Calculated properties

GLLB-SC gives TiSn2C3 (space group P63mc) an electron effective mass m* of 0.78 m0.

r2SCAN+D3(BJ) gives HfZrPtS6 (space group P3m1) an electron effective mass m* of 0.65 m0.

TASK gives CsBaSrO6I (space group R3) an electron effective mass m* of 1.25 m0.

M11-L predicts that KLiNb2O6 (space group R3m) has an electron effective mass m* of 0.95 m0.

AM05 gives SrGeSb2O8 (space group C2/m) an electron effective mass m* of 0.37 m0.

r2SCAN+D3(BJ)-ATM gives YCuOTe (space group P4/nmm) an electron effective mass m* of 1.16 m0.

r2SCAN+D3(BJ) predicts that BiAlSb2S6 (space group R3m) (remark: doubtful) has an electron effective mass m* of 0.35 m0.

r²SCAN gives SnGe3S8 (space group P1) (remark: doubtful) an electron effective mass m* of 0.52 m0.

MS-B86bl predicts that PbB2HfS6 (space group R-3) has an electron effective mass m* of 0.45 m0.

rev-vdW-DF2 predicts that Mg2SnGeN4 (space group Pc) has an electron effective mass m* of 0.21 m0.

MS-B86bl predicts that ordered Sc0.5In0.5N (space group P3m1) has an electron effective mass m* of 0.19 m0.

TPSS gives CsN3 (space group R-3m) an electron effective mass m* of 0.85 m0.